α-quartz SiO2 (P3221, No. 154), Ag_Si defect, charge -2, spin 1/2, about C2 symmetry, nucleus: Ag with 4 O at 1.98 to 2.19 Å, part of the defect and with the most spin | DD-PBE0 on HSE06 geometries | net unpaired spin inside the atomic Voronoi polyhedron: 0.653 electrons
4H-SiC (P63mc), interstitial C next to interstitial F, 4H polytype, charge -2, spin 1/2, about Cs symmetry, nucleus: Si with 5 C at 1.86 to 1.95 Å, 1.87 Å from the atom with the most spin | DD-PBE0 on HSE06 geometries | net unpaired spin inside the atomic Voronoi polyhedron: 0.002 electrons